First-principles data

Crystal; Space group; System; Method; Remark; Result
monoclinic HfO2; P21/c; In on Hf's site next to Zr on Hf's site, charge +1, spin 1, about C1 symmetry, nucleus: O with 2 Hf at 2.07 to 2.11 Å and 1 O at 2.32 Å, 2.98 Å from the atom with the most spin; PBEsol on HSE06 geometries; -; "isotropic hyperfine interaction with the oxygen-17 nucleus -13.3 MHz; anisotropic ¹⁷O hyperfine coupling constant b (A∥ = a + 2b) -36.2 MHz; CQ(¹⁷O) -8.15 MHz; local spin population from Voronoi analysis 0.511 electrons"
cubic Y2O3; Ia-3, No. 206; Ca_Y defect, charge 0, spin 1/2, on the Y site with 6 O at a mean 2.28 Å, about C1 symmetry, nucleus: O with 4 Y at 2.25 to 2.33 Å, 2.84 Å from the atom with the most spin; r2SCAN on HSE06 geometries; "a lower, rearranged state exists; in a test radical the isotropic part was over 25% off the all-electron value"; "isotropic hyperfine interaction with the oxygen-17 nucleus -10.6 MHz; anisotropic ¹⁷O hyperfine coupling constant b (A∥ = a + 2b) -13.2 MHz"
BN; F-43m, No. 216; C_N-O_N pair, charge +1, spin 1/2, about C1 symmetry, nucleus: O with 4 B at 1.61 to 1.67 Å, part of the defect, 2.58 Å from the atom with the most spin; r2SCAN on HSE06 geometries; in a test radical the isotropic part was over 25% off the all-electron value; "isotropic hyperfine interaction with the oxygen-17 nucleus 0.70 MHz; anisotropic ¹⁷O hyperfine coupling constant b (A∥ = a + 2b) -0.43 MHz"
monoclinic ZrO2; P21/c, No. 14; Ge_Zr-Nb_Zr pair, charge -2, spin 1/2, about C1 symmetry, nucleus: O with 3 Zr at 2.12 to 2.31 Å, 1 Nb at 2.18 Å and 1 O at 2.42 Å, 2.18 Å from the atom with the most spin; DD-PBE0 on HSE06 geometries; -; "isotropic hyperfine interaction with the oxygen-17 nucleus 0.25 MHz; anisotropic ¹⁷O hyperfine coupling constant b (A∥ = a + 2b) -3.66 MHz; CQ(¹⁷O) -1.30 MHz; local spin population from Voronoi analysis 0.032 electrons"
sapphire (Al2O3); -; Ge_Al-Hf_Al pair, charge +1, spin 1/2, about C3 symmetry, nucleus: O with 4 Al at 1.86 to 1.98 Å, 4.91 Å from the atom with the most spin, mean of 3 alike; HSE06; this charge is never the stable one; "isotropic hyperfine interaction with the oxygen-17 nucleus -3.63 MHz; anisotropic ¹⁷O hyperfine coupling constant b (A∥ = a + 2b) -0.84 MHz; CQ(¹⁷O) 2.88 MHz; η 0.43; local spin population from Voronoi analysis 0.005 electrons; p contribution to the site's PAW-sphere spin magnetisation 0.003 electrons"
rock-salt MgO; -; B_Mg-V_O pair, charge +2, spin 1/2, about Cs symmetry, nucleus: O with 6 Mg at 2.06 to 2.17 Å, 3.67 Å from the atom with the most spin, mean of 2 alike; HSE06; -; "isotropic hyperfine interaction with the oxygen-17 nucleus -16.7 MHz; anisotropic ¹⁷O hyperfine coupling constant b (A∥ = a + 2b) -2.82 MHz; CQ(¹⁷O) -0.64 MHz; η 0.34; local spin population from Voronoi analysis 0.019 electrons; atomic s spin population ρs (PAW sphere) 0.002 electrons"
low quartz (SiO2); -; Hf_Si-N_O pair, charge +1, spin 1, about C1 symmetry, nucleus: O with 2 Si at 1.59 to 1.62 Å, 2.72 Å from the atom with the most spin; r2SCAN on HSE06 geometries; in a test radical the isotropic part was over 25% off the all-electron value; "isotropic hyperfine interaction with the oxygen-17 nucleus -1.41 MHz; anisotropic ¹⁷O hyperfine coupling constant b (A∥ = a + 2b) -3.11 MHz"
ordered Hf0.5Zr0.5O2; Pc, No. 7; Ag_Hf defect, polar orthorhombic phase, Hf and Zr in alternate (001) planes, charge -2, spin 1/2, about C1 symmetry, nucleus: O with 2 Zr at 2.12 to 2.19 Å, 1 Hf at 2.19 Å and 1 Ag at 2.21 Å, 2.21 Å from the atom with the most spin; DD-PBE0 on HSE06 geometries; -; "isotropic hyperfine interaction with the oxygen-17 nucleus -42.7 MHz; anisotropic ¹⁷O hyperfine coupling constant b (A∥ = a + 2b) -15.2 MHz; local spin population from Voronoi analysis 0.090 electrons"
rutile GeO2; -; Al_Ge-Si_Ge pair, charge 0, spin 1/2, about Cs symmetry, nucleus: O with 2 Ge at 1.85 to 1.87 Å and 1 Al at 1.91 Å, 2.7 Å from the atom with the most spin, mean of 2 alike; HSE06; -; "isotropic hyperfine interaction with the oxygen-17 nucleus -4.50 MHz; anisotropic ¹⁷O hyperfine coupling constant b (A∥ = a + 2b) -4.75 MHz; CQ(¹⁷O) 6.88 MHz; η 0.35; local spin population from Voronoi analysis 0.025 electrons; atomic s spin population ρs (PAW sphere) 0.001 electrons"
wurtzite ZnO; P63mc, No. 186; Li_Zn-S_O pair, charge 0, spin 1/2, about Cs symmetry, nucleus: O with 1 Li at 1.87 Å and 3 Zn at 1.94 to 1.95 Å, 3.19 Å from the atom with the most spin, mean of 2 alike; HSE06; this charge is never the stable one; "isotropic hyperfine interaction with the oxygen-17 nucleus -9.68 MHz; anisotropic ¹⁷O hyperfine coupling constant b (A∥ = a + 2b) -8.44 MHz; CQ(¹⁷O) 2.70 MHz; η 0.28; local spin population from Voronoi analysis 0.049 electrons; atomic s spin population ρs (PAW sphere) 0.002 electrons"
beta-Ga2O3; -; Ir_Ga defect, charge +1, spin 1/2, on the Ga site with 6 O at a mean 2.00 Å, about Cs symmetry, nucleus: O with 2 Ga at 1.86 to 1.98 Å and 1 Ir at 1.99 Å, 1.99 Å from the atom with the most spin, mean of 2 alike; HSE06; -; "isotropic hyperfine interaction with the oxygen-17 nucleus -5.76 MHz; anisotropic ¹⁷O hyperfine coupling constant b (A∥ = a + 2b) -7.31 MHz; CQ(¹⁷O) 6.11 MHz; η 0.69; local spin population from Voronoi analysis 0.038 electrons; atomic s spin population ρs (PAW sphere) 0.001 electrons"
rutile SnO2; P42/mnm; Co on Sn's site, charge 0, spin 1/2, about D2h symmetry, nucleus: O with 1 Co at 1.93 Å and 2 Sn at 2.08 to 2.09 Å, 1.93 Å from the atom with the most spin, mean of 4 alike; HSE06; -; "isotropic hyperfine interaction with the oxygen-17 nucleus 0.25 MHz; anisotropic ¹⁷O hyperfine coupling constant b (A∥ = a + 2b) 8.74 MHz; CQ(¹⁷O) 8.20 MHz; η 0.59; local spin population from Voronoi analysis -0.036 electrons; p contribution to the site's PAW-sphere spin magnetisation -0.032 electrons"
hexagonal La2O3; P-3m1, No. 164; Zr_La-V_O pair, charge -2, spin 3/2, on the O site with 4 La at a mean 2.39 Å, about C3v symmetry, nucleus: O with 4 La at 2.34 to 2.49 Å, 5.9 Å from the atom with the most spin; PBEsol on HSE06 geometries; -; "isotropic hyperfine interaction with the oxygen-17 nucleus -1.82 MHz; anisotropic ¹⁷O hyperfine coupling constant b (A∥ = a + 2b) -0.15 MHz; CQ(¹⁷O) -0.74 MHz; local spin population from Voronoi analysis 0.006 electrons"
sinoite (Si2N2O); -; F_O-P_Si pair, charge +1, spin 1/2, about C1 symmetry, nucleus: O with 2 Si at 1.61 to 1.63 Å, 4.11 Å from the atom with the most spin; HSE06; -; "isotropic hyperfine interaction with the oxygen-17 nucleus -3.83 MHz; anisotropic ¹⁷O hyperfine coupling constant b (A∥ = a + 2b) -1.04 MHz; CQ(¹⁷O) -5.55 MHz; η 0.09; local spin population from Voronoi analysis 0.006 electrons; p contribution to the site's PAW-sphere spin magnetisation 0.004 electrons"
rutile TiO2; P42/mnm; Pt on Ti's site, charge +1, spin 1/2, about C1 symmetry, nucleus: O with 3 Ti at 1.93 to 1.99 Å, 2.76 Å from the atom with the most spin, mean of 2 alike; HSE06; -; "isotropic hyperfine interaction with the oxygen-17 nucleus -3.29 MHz; anisotropic ¹⁷O hyperfine coupling constant b (A∥ = a + 2b) -3.16 MHz; CQ(¹⁷O) 1.87 MHz; η 0.78; local spin population from Voronoi analysis 0.017 electrons; atomic s spin population ρs (PAW sphere) 0.001 electrons"
tetragonal SrTiO3; I4/mcm; Tc on Ti's site, charge 0, spin 3/2, about C1 symmetry, nucleus: O with 1 Ti at 1.90 Å, 1 Tc at 2.00 Å and 2 Sr at 2.67 to 2.72 Å, 2.0 Å from the atom with the most spin; PBEsol on HSE06 geometries; some of the distortion may be the host's own; "isotropic hyperfine interaction with the oxygen-17 nucleus 1.43 MHz; anisotropic ¹⁷O hyperfine coupling constant b (A∥ = a + 2b) 1.66 MHz; CQ(¹⁷O) -2.07 MHz; local spin population from Voronoi analysis 0.083 electrons"